Calculated properties

formula, space group, case, functional, remark, result
TaNbW2, Pmmm, "+3% biaxial strain in the (001) plane, other dimensions held", rSCAN, -, density of states within about 0.2 eV of the Fermi energy 0.794 states/eV per atom; mean Fermi speed 6.004 10⁵ m/s
Mn₈Sn, I4/mmm, +2% [001] uniaxial strain, DFT (LDA), -, density of states within about 0.2 eV of the Fermi energy 1.218 states/eV per atom
NbS3, Cmcm, -, HSE06+D3(BJ), -, density of states within about 0.2 eV of the Fermi energy 0.217 states/eV per atom
Ge₂Pt₂Zn, P3̄m1, under 2 GPa, r2SCAN+D3(BJ), -, density of states within about 0.2 eV of the Fermi energy 0.380 states/eV per atom
BiP, R3̄m, under 0.5 GPa, DFT (r2SCAN), -, density of states within about 0.2 eV of the Fermi energy 0.073 states/eV per atom; enthalpy with the C2/m phase taken as zero 93.09 meV atom⁻¹
Mn3Pt2Fe3, R-3m, -, hybrid DFT (HSE06), "not the ground state; doubtful: the run may have ended in a false, metastable or unconverged electronic or spin state", density of states within about 0.2 eV of the Fermi energy 0.215 states/eV per atom; spin polarization near the Fermi level 27.04 %; largest local magnetic moment (spin contribution) 3.922 μ_B
AlCaLaSn, Amm2, -, AM05, -, density of states within about 0.2 eV of the Fermi energy 0.606 states/eV per atom; mean Fermi speed 2.956 10⁵ m/s
NiAg6, R-3m, -, OFR2, -, density of states within about 0.2 eV of the Fermi energy 0.377 states/eV per atom